Calculations on Sc₄InBAs₆ [P3m1, no. 156] with PBEsol yield a m_e* of 0.74 m_0. Calculations on a sheet of Hf2TiSnS8 (+0.5% uniaxial strain in its plane, at right angles to a shortest lattice vector) with PBEsol (remark: doubtful: the differences between the cells may be largely numerical noise or rounding) yield a m_e* of 0.34 m_0. With r2SCAN, we obtain for Ru2Ge3 [P-4c2] a m_e* of 2.01 m_0. With PBEsol, we obtain for CdSnPbCl₆ [P312, no. 149] a m_e* of 0.37 m_0. With GLLB-SC, we obtain for Ti2Pt2GeSi [R3m] (+2% biaxial strain in the (11-20) plane) (remark: doubtful: the pseudopotential, basis or grid may have caused an error) a m_e* of 0.52 m_0. With PBEsol, we obtain for HgBe₃S₄ [Pm, no. 6] (at 4.5 GPa) a m_e* of 0.43 m_0. With optB88-vdW, we obtain for InBGaAl₂N₅ [R3m, no. 160] a m_e* of 0.29 m_0. Calculations on cubic lead hafnate [Pm-3m, no. 221] (at 6 GPa) with PBE yield a m_e* of 0.27 m_0.